DFT results

Task: estimate the r2SCAN meta-GGA result for trigonal SrCuCrF6 (No. 163).
Answer: magnetization M 0.33 Bohr magnetons per atom

Task: estimate the r2SCAN+rVV10 result for cubic Fe4Co3Pd (No. 229) (at the lattice parameters of Fe4Co3Ni).
Answer: density of electronic states g(E) within roughly 0.2 eV on either side of the Fermi level 0.702 states/eV per atom, spin polarization near the Fermi level -64.15 % and maximum site-projected spin moment 3.089 Bohr magnetons

Task: estimate the r2SCAN meta-GGA result for orthorhombic zirconium monosilicide (No. 65).
Answer: density of electronic states g(E) within roughly 0.2 eV on either side of the Fermi level 0.404 states/eV per atom and Fermi-surface average of vF 4.781 10⁵ m/s

Q: What does DFT (PBEsol) give for dhcp aluminium (+3% isotropic strain within the (0001) plane) (remark: without LO-TO splitting)?
A: The highest optical phonon frequency at Γ is 343 1/cm.

Task: estimate the MACE-MPA-0 (machine-learned potential) result for Li2ZnSnS4 (Pmn21).
Answer: softest optical mode frequency at q = 0 (negative if unstable) 57.41 1/cm

Q: What does PET-OMat-S (machine-learned potential) give for cubic Cu6FeGeS8 (No. 216) (at a pressure of 5 GPa)?
A: The average volume per atom is 16.9 Å³/atom.

Q: What does DFT (PBE) give for hexagonal NaFeN (No. 186) (-0.5% isotropic strain within the (10-10) plane)?
A: The cell length c is 9.823 angstrom, the density is 4.011 g/cm^3, the average nearest-neighbor distance ⟨dNN⟩ is 2.062 angstrom, the shortest Fe–X distance (X in the first shell) is 1.795 angstrom, the longest Fe bond length in the first coordination shell is 1.797 angstrom and the perpendicular strain ε⊥ along the (10-10) normal is 0.349 %.

Q: What does rev-vdW-DF2 give for monoclinic ZrSn3S8 (No. 6)?
A: The average volume per atom is 23.1 Å³/atom.

Task: estimate the DFT (PBE) result for Ga (I-43d) (+1.5% uniaxial strain along [110]).
Answer: density 6.086 g/cm^3, average nearest-neighbor distance ⟨dNN⟩ 2.835 angstrom, shortest Ga–X distance (X in the first shell) 2.832 angstrom, longest Ga bond length in the first coordination shell 2.891 angstrom and mean lateral strain ε_lat -0.491 %
In the lab, unstrained Ga (α, Cmce) shows a density of 5.9 g/cm³.

Q: What does rigid-ion Morse (force field) give for monoclinic SnGeSi2O8 (No. 10)?
A: The average volume per atom is 9.5 Å³/atom.

Task: estimate the DFT (PBEsol) result for trigonal AuInS2 (No. 156).
Answer: average volume per atom 24.2 Å³/atom

Task: estimate the r2SCAN meta-GGA result for orthorhombic AgThCuS3 (No. 63) (at the lattice parameters of KThCuS3).
Answer: theoretical band-gap energy 2.10 eV